DFT results

a parallel bilayer of PtSe2 on HfSe2 midway between AbC AbC and AbC BcA stacking (sites lettered from the bottom, anions in capitals, strained to a common lattice) was studied in optB86b-vdW (remark: not checked against measurements), where its potential step ΔV (upper minus lower vacuum) equals -17.0 mV.
Within optB86b-vdW, an anti-aligned SnSe2-on-ZrSe2 bilayer in the AbC BaC registry (sites lettered from the bottom, anions in capitals, strained to a common lattice) (remark: not checked against measurements) is found to have a potential step ΔV (upper minus lower vacuum) of -56.7 mV, an ω_shear (rigid layers) of 11.8 1/cm and an interlayer breathing mode of rigid layers of 28.9 1/cm.
a 4-layer stack of BN in Ab Ba Ac Ca stacking (sites lettered from the bottom, anions in capitals) was studied in HSE06-D3(BJ) on r2SCAN+rVV10 geometries (remark: not checked against measurements), where its potential step ΔV (upper minus lower vacuum) equals 117.9 mV and its P_2D (out of plane, positive upward) equals 1.044 pC/m.
an antiparallel bilayer of PtSe2 on ZrS2 midway between AbC AcB and AbC BaC stacking (sites lettered from the bottom, anions in capitals, strained to a common lattice) was studied in HSE06-D3(BJ) on r2SCAN+rVV10 geometries (remark: not checked against measurements), where its potential step ΔV (upper minus lower vacuum) equals -21.6 mV.
Within HSE06-D3(BJ) on r2SCAN+rVV10 geometries, a parallel bilayer of MoSe2 in AbA BcB stacking (at +4% biaxial strain, sites lettered from the bottom, anions in capitals) (remark: not checked against measurements) is found to have a potential step ΔV (upper minus lower vacuum) of -61.0 mV.
an antiparallel bilayer of WS2 on MoS2 midway between AbA BaB and AbA CbC stacking (sites lettered from the bottom, anions in capitals, strained to a common lattice) was studied in HSE06-D3(BJ) on r2SCAN+rVV10 geometries (remark: not checked against measurements), where its potential step ΔV (upper minus lower vacuum) equals 19.7 mV.
H-WSTe on MoSe2 (bilayer, AbA CaC, S-W-Te bottom to top) (sites lettered from the bottom, anions in capitals, strained to a common lattice) was studied in rev-vdW-DF2 (remark: not checked against measurements), where its potential step ΔV (upper minus lower vacuum) equals 1444.1 mV, its ω_shear (rigid layers) equals 15.9 1/cm and its interlayer breathing mode of rigid layers equals 28.4 1/cm.
Within HSE06-D3(BJ) on r2SCAN+rVV10 geometries, a bilayer of WSSe (Se-W-S from the bottom) on MoSe2 in AbA AbA stacking (sites lettered from the bottom, anions in capitals, strained to a common lattice) (remark: not checked against measurements) is found to have a potential step ΔV (upper minus lower vacuum) of -719.2 mV.
a bilayer of H-MoSTe (Te-Mo-S from the bottom) on MoSe2 in AbA AcA stacking (sites lettered from the bottom, anions in capitals, strained to a common lattice) was studied in rev-vdW-DF2 (remark: not checked against measurements), where its potential step ΔV (upper minus lower vacuum) equals -1356.2 mV.
Within HSE06-D3(BJ) on r2SCAN+rVV10 geometries, an antiparallel bilayer of PtSe2 on GaSe in AbbA CbA stacking (sites lettered from the bottom, anions in capitals, strained to a common lattice) (remark: not checked against measurements) is found to have a potential step ΔV (upper minus lower vacuum) of -153.8 mV.
Within rev-vdW-DF2, a parallel bilayer of SnS2 on GaS in AbbA AbC stacking (sites lettered from the bottom, anions in capitals, strained to a common lattice) (remark: not checked against measurements) is found to have a potential step ΔV (upper minus lower vacuum) of -42.7 mV.
a WSSe/WSe2 heterobilayer with AbA BaB stacking (WSSe on top, S-W-Se from bottom to top) (sites lettered from the bottom, anions in capitals, strained to a common lattice) was studied in optB86b-vdW (remark: not checked against measurements), where its potential step ΔV (upper minus lower vacuum) equals 641.9 mV, its ω_shear (rigid layers) equals 15.6 1/cm and its interlayer breathing mode of rigid layers equals 27.5 1/cm.